When Fe2CoNi9 (P4/mmm) is calculated with r²SCAN, the electronic DOS in a window of about ±0.4 eV centered on the Fermi energy is 0.791 states/eV per atom, the spin polarization near E_F is -64.49 % and the largest local magnetic moment (spin contribution) is 3.152 μB.
We ran HSE03 on titanium aluminum carbide 312 MAX phase (+4.5% shear, axes [1-100] and [0001]) and found that its electronic DOS in a window of about ±0.4 eV centered on the Fermi energy is 0.246 states/eV per atom, its E(ε) − E(0) is 10.67 meV atom⁻¹ and its shear stress τ is 5.948 GPa.
When a 2D slab of CrSbS4 is calculated with PBEsol (remark: not the ground state), the electronic DOS in a window of about ±0.4 eV centered on the Fermi energy is 0.398 states/eV per atom, the spin polarization near E_F is 63.37 % and the largest local magnetic moment (spin contribution) is 2.408 μB.
When W4Ta3Mo9 (Pm-3m, #221) (+0.8% biaxial strain parallel to (110)) is calculated with PBEsol, the electronic DOS in a window of about ±0.4 eV centered on the Fermi energy is 0.454 states/eV per atom, the E(ε) − E(0) is 2.437 meV atom⁻¹ and the half-trace of the in-plane stress tensor (compression negative) is 3.397 GPa.
We ran LDA on Ta2TiSi3C6 (P3m1, #156) and found that its electronic DOS in a window of about ±0.4 eV centered on the Fermi energy is 0.316 states/eV per atom.
When ordered Hf0.5Ti0.5Cr2 (Pmma, #51) is calculated with r²SCAN, the electronic DOS in a window of about ±0.4 eV centered on the Fermi energy is 0.625 states/eV per atom.
When Pt2Ni3TiAl6 (Amm2, #38) (uniaxial ε_[100] = +2.25%, ε_⊥ = 0) is calculated with rMS-RPBEl (remark: doubtful: the average over energy may be far from the value at the Fermi level itself, and can even change the other way), the electronic DOS in a window of about ±0.4 eV centered on the Fermi energy is 0.456 states/eV per atom.
When r-TiAl2 (-0.75% biaxial strain parallel to (001)) is calculated with LDA, the electronic DOS in a window of about ±0.4 eV centered on the Fermi energy is 0.462 states/eV per atom.